DFT results

CCSD(T)-corrected RPA+rSE//r²SCAN+rVV10 gives AlMe2Cl adsorbed on Si(111), with one Cl on each top Si atom (coverage 0.87 per nm², intact) (remark: not checked against measurements; counts from the monomer, though the vapour can be largely dimers) an adsorption energy (negative if bound) of -0.37 eV.

RPBE-D3//r²SCAN+rVV10 predicts that H2S adsorbed on amorphous SiO2 with 4.1 Si-CH3 per nm² (coverage 0.69 per nm², intact) (remark: not checked against measurements; one small patch, and a learned potential made the glass) has an adsorption energy (negative if bound) of -0.40 eV.

RPBE-D3//r²SCAN+rVV10 predicts that ZnMe2 adsorbed on fluorinated monoclinic HfO2(-111), with 18.3 F per nm² (molecular adsorbate, areal density 0.76 nm⁻²) (remark: not checked against measurements; the surface is metastable, as it has a lower form) has an adsorption energy (negative if bound) of -0.39 eV.

ωB97M-V//r²SCAN+rVV10 predicts that SiCl4 adsorbed on OH-terminated amorphous Al2O3 (7.2 OH nm⁻²) (molecular adsorbate, areal density 0.90 nm⁻²) (remark: not checked against measurements; one small patch, and a learned potential made the glass; the surface is metastable, as it has a lower form; a bond of the surface opens) has an adsorption energy (negative if bound) of -0.95 eV.